crystal	symmetry	theory	isotropic shear modulus μ (Hill approximation) [GPa]	Hill Young's modulus EH [GPa]	stiffness matrix element C11 [GPa]	stiffness matrix element C12 [GPa]	stiffness matrix element C44 [GPa]
sodium silver oxide Na3AgO	Pm-3m	DFT (LDA)	22.14	55.34	73.42	18.58	19.18